Simulation summary

crystal  space group  case  method  remark  result
V_O in Ru(0001)/a-HfO$_{2}$/Ru(0001)  -  amorphous HfO$_{2}$ region, 3.3 Å away from the last atomic plane of the electrode at interface 1, bonded to 3×Hf, 10.5×10¹³ cm⁻²  DFT (r2SCAN)  one site in one model  number of Bader electrons that the electrode gains from the defect 0.71; shortest distance across the vacancy, Hf-Hf 3.93 Å
copper  Fm$\bar{3}$m  solute element Si at the (111)-oriented free surface, top-layer Si_Cu substitution midway between A steps, unreconstructed (557) vicinal with 12.4 Å wide terraces, 1 Si per 7.6 Å of step  DFT (PBEsol)  -  height above the unrelaxed terrace -0.03 Å; shortest Si-Cu distance 2.47 Å
zinc-blende boron nitride  -  La dopant on a B site  DD-RSH-CAM  not converged with the cell's size  emission width at 300 K (electron capture at charge +1) 0.60 eV
AlN(0001) with three F for every four top Al atoms and adsorbed HfCl$_{4}$  -  molecularly adsorbed at 1.00 per nm²  r2SCAN+rVV10  not checked against measurements; the slab has an unscreened polarization field; a bond of the surface opens  adsorption energy (negative if bound) -3.41 eV
gas-phase dissociative electron attachment e⁻ + Rh(acac)(C2H4) → Rh(acac)⁻ + C2H4  -  acac: acetylacetonato  PBE0-D3(BJ)//ωB97X-D3(BJ)  not checked against measurements; a ground state's spin is unsure  thermochemical threshold energy at 0 K 1.31 eV
initially clean Rh(111) after adsorption of 5.4 H atoms per nm²  -  removal of one surface atom as Rh(g), 0.75 nm^2 surface supercell  RPBE//r2SCAN+rVV10  not checked against measurements; an upper bound; its electronic state is in doubt; r2SCAN+rVV10's magnetism here may be an artefact  removal energy (at the easiest site found, with any ligands taken from the surface) 6.06 eV
ZB Al$_{0.67}$Sc$_{0.33}$N containing 8.33% magnesium and 8.33% hafnium (cation basis)  -  zero stress, one Al$_{24}$Sc$_{16}$Hf$_{4}$Mg$_{4}$N$_{48}$ special quasirandom structure (SQS)  r2SCAN+rVV10  -  effective coordination number of Hf 4.0; mean bond length of Hf 2.039 Å; effective coordination number of N 3.8; mean bond length of N 1.980 Å
the reaction COH* → OH* + C* on Si-terminated C49-TiSi2(021) (axes a < c < b)  -  -  harmonic transition-state theory on optB88-vdW//rev-vdW-DF2  the same calculation in rev-vdW-DF2 missed its lab check on barriers  log10 of the forward rate constant in s⁻¹ (200 °C) 10.3; log10 of the forward rate constant in s⁻¹ (300 °C) 10.7; log10 of the forward rate constant in s⁻¹ (400 °C) 10.9; log10 of the backward rate constant in s⁻¹ (300 °C, per site at unit coverages) -6.7
amorphous Al$_{2}$O$_{3}$ surface with an OH density of 7.2 nm⁻²  -  reaction O-H* + HfCp2Me2 → O-Hf(C5H5)2Me* + CH4 (HfCp2Me2 = bis(cyclopentadienyl)dimethylhafnium), simulation cell cross-section 1.11 nm²  HSE06-D3(BJ)//r2SCAN+rVV10  not checked against measurements; one patch of a glass that a learned potential made; the slab has a lower form  reaction energy (from the separated reactants to the adsorbed products) -2.82 eV; reaction energy (from the separated reactants to the separated products) -2.62 eV; desorption energy of the gaseous product 0.20 eV
methyl-terminated OSG (SiCOH) with Me/Si ≈ 0.33 (Si$_{30}$C$_{10}$O$_{55}$H$_{30}$ cell)  -  one HF molecule, in the limiting constriction of one cell, whose centre lies 1.83 Å from the nearest atom of the undistorted network, shortest contact 2.10 Å for F···H  transition-state theory on r2SCAN+rVV10  not checked against measurements; the glass is a bond-switching model; the gas only turns or shifts at the saddle; a lower path may be missing; uncertain by an order of magnitude or more; a real film may be far more permeable  log10 of the permeability in mol/(m s Pa) (that cell's, dilute gas, 200 °C) -12.8; log10 of the permeability in mol/(m s Pa) (that cell's, dilute gas, 400 °C) -13.0
gas-phase oxidative addition Ir(EtCp) + H2O → IrH(EtCp)(OH)  -  -  ωB97M-V//ωB97X-D3(BJ)  this method missed its lab check on transition metals' reaction enthalpies; strong spin-orbit coupling is left out  reaction enthalpy at 298 K -270.6 kJ/mol; Gibbs energy of reaction at 100 °C and 1 bar -204.7 kJ/mol; Gibbs energy of reaction at 200 °C and 1 bar -186.8 kJ/mol; Gibbs energy of reaction at 300 °C and 1 bar -168.9 kJ/mol; Gibbs energy of reaction at 400 °C and 1 bar -151.1 kJ/mol
individual copper adatom on a two-monolayer pseudomorphic platinum film on Ru(0001)  -  -  transition-state theory on RPBE with r2SCAN+rVV10's prefactor  not checked against measurements; the added element's arrangement is assumed  rate per path of hopping in the easiest direction (25 °C) 1.2e+10 s⁻¹; rate per path of hopping in the easiest direction (100 °C) 3.5e+10 s⁻¹; rate per path of hopping in the easiest direction (250 °C) 1.2e+11 s⁻¹